PBE0-D3(BJ)/SMD//B3LYP-D4 gives the bond-breaking attack of two HF on the Si–Si bond of the Si model cluster SiH$_{2}$(SiH$_{3}$)-SiH$_{3}$ in water (extra explicit H2O: 3, etchant: 1 mol/L, preassociated, pathway: direct, no adduct) (remark: this method missed its lab check; the change with temperature is unreliable) a log10 of the per-bond transition state theory rate in s⁻¹ at 80 °C with 1 M preformed etchant complex of -7.2. harmonic transition-state theory on rev-vdW-DF2 gives the reaction Al(C2H5)2* + TiCpCl3* → Al(C2H5)2Cl* + TiCpCl2* on Al-terminated Al3Ti(110) (remark: this method missed its lab check on barriers; a lower minimum lies just before the saddle) a base-10 logarithm of the per-site forward rate constant in s⁻¹ at 200 °C and unit coverages of 11.9, a base-10 logarithm of the per-site forward rate constant in s⁻¹ at 300 °C and unit coverages of 11.7 and a base-10 logarithm of the per-site forward rate constant in s⁻¹ at 400 °C and unit coverages of 11.6. HSE06 on r2SCAN geometries gives an In atom (bonded to 4 O; to 5 O without the defect; 2.50 Å from the defect) at an O vacancy holding one H (charge +1; as H on metal; the missing O was bonded to 1 In, 1 Ga and 2 Zn; nearest metals Ga at 1.9 Å, Zn at 2.0 Å, In at 2.5 Å, Zn at 2.6 Å and Zn at 3.3 Å) in amorphous In-Ga-Zn oxide (In:Ga:Zn = 1:1:4) (remark: such values missed their lab check, which had only other elements; a learned potential made the glass) a ¹¹⁵In quadrupolar coupling constant C_Q of -225 MHz. a collision-limit estimate on ωB97M-V//PBE0-D3(BJ) gives the gas-phase reaction Sn(NMe2)3(OH) → Sn(NMe2)2(OH) + NMe2 (remark: not checked against measurements) an upper limit of log10 k∞ (k∞ in s⁻¹) at 200 °C of -6.2, an upper limit of log10 k∞ (k∞ in s⁻¹) at 300 °C of -1.6 and an upper limit of log10 k∞ (k∞ in s⁻¹) at 400 °C of 1.6. PBE0-D3(BJ)//ωB97X-D3(BJ) predicts that the gas-phase oxidative addition MoBr4 + H2 → MoH2Br4 (remark: the same calculation in ωB97M-V missed its lab check on activation energies; part of the path wasn't followed, so the barrier may be higher) has a 298 K enthalpy of the transition structure on the singlet PES relative to infinitely separated reactants of 164.6 kJ mol⁻¹. ωB97M-V/SMD//B3LYP-D4 with 12 explicit outer waters and a learned potential's vibrations predicts that the aqueous conversion of [Zn(C2H7O7P2)(H2O)4]⁺ (octahedral, singlet, ligand bound by 2 phosphoryl O, protonated at alcohol O and phosphoryl O ×3) to [Zn(C2H7O7P2)(H2O)5]⁺ (octahedral, singlet, ligand bound by 1 phosphoryl O, protonated at alcohol O and phosphoryl O ×3) (balanced by liquid water; ligand, in any protonation state: 1-hydroxyethane-1,1-diphosphonate) (remark: not checked against measurements; unsure by about 10 kJ/mol) has a standard Gibbs energy change (ΔG°, 25 °C) of 1.0 kJ mol⁻¹. PBEsol on HSE06 geometries predicts that the $\mathrm{V_{O}}$-$\mathrm{La_{Hf}}$ associate in baddeleyite-type hafnium(IV) oxide (charge 0, spin 1/2, on the O site with 3 Hf at a mean 2.08 Å, about C1 symmetry, nucleus: Hf with 6 O at 2.01 to 2.24 Å, 3.57 Å from the atom with the most spin) (remark: hardly checked against measurements for such a metal; the orbital term is left out, and may be large; the isotropic part lacks core polarization) has a Hf-177 isotropic HFCC of 115 MHz and an axial part (A∥ − A$_{iso}$)/2 of the ¹⁷⁷Hf hyperfine tensor of 13.1 MHz. PBE0-D3(BJ)/SMD//B3LYP-D4 gives Ge-O bond breaking by OH⁻(aq) in GeO$_{2}$ modeled as a GeCl$_{3}$-OGeH$_{3}$ cluster (3 additional explicit water molecules, 1 M etchant, associative mechanism) (remark: this method missed its lab check) a Gibbs free energy of the third intermediate (adduct) relative to the separated reactants at 25 °C of -36.8 kJ mol⁻¹, a ΔG(TS4) vs. separated reactants (Ge–O cleavage, 25 °C) of -25.5 kJ mol⁻¹ and a Gibbs free energy of the product complex relative to the separated reactants at 25 °C of -52.0 kJ mol⁻¹. RPBE gives CrB-type yttrium monosilicide (remark: not checked against measurements) a Fermi surface area (both spin channels included) of 17.2 Å⁻², a v$_{F}$ (Fermi-surface average) of 4.77 ×10⁵ m/s and a g(E$_{F}$), electronic density of states per atom at the Fermi level of 0.530 states/(eV atom). rev-vdW-DF2 gives CH$_{3}$F on Al-terminated RuAl(100) a ΔZPE of adsorption of 0.03 eV, a net Bader charge of the adsorbate of -0.11 e, a work function shift on adsorption at 1 adsorbate per 1.07 nm² of -0.64 eV and a highest harmonic wavenumber of the adsorbate of 3074 cm-1. HSE06 on r2SCAN geometries gives an O atom (bonded to 1 In, 2 Ga and 1 Zn; 3.63 Å from the defect) at interstitial H (charge -1; as a hydroxyl; nearest metals Zn at 2.4 Å, Ga at 2.7 Å, In at 2.8 Å, In at 2.9 Å and Zn at 3.3 Å) in non-crystalline InGaZnO$_{4}$ (remark: such values missed their lab check; a learned potential made the glass; metals trap two of the electrons, and in HSE06 such forms are almost never as stable as charge +1; includes a lasting rearrangement of the glass) a ¹⁷O quadrupole coupling constant (C_Q) of 2.57 MHz. PBEsol ΔSCF on r2SCAN+rVV10 geometries predicts that an N atom (in a molecule with no bond to the surface; bonded to 2 H and C; accepting an H bond from O, donating 2 H bonds to O) of intact adsorbed aniline on SiO$_{2}$(101) (α-cristobalite, OSiMe3: 2.4 nm⁻², OH: 2.4 nm⁻²) (coverage 0.61 × 10¹⁴ cm⁻²) (remark: its lab check passed, but had no case like this; one of several forms of this termination) has a BE(N 1s) relative to E$_{vac}$ of the surface prior to adsorption (single-line experimental calibration) of 403.92 eV.